Sr2TiNbSe6 [P-3m1], on the lattice of Ba2TiNbSe6; r2SCAN; total density of states (TDOS) at E_F 0.123 states/eV per atom
Mn4Bi3As [P-6m2], on the lattice of Mn4Sb3As; revTPSS; total density of states (TDOS) at E_F 0.504 states/eV per atom; spin polarisation in the vicinity of the Fermi level -13.49 %; largest atomic spin magnetic moment 3.285 μ_B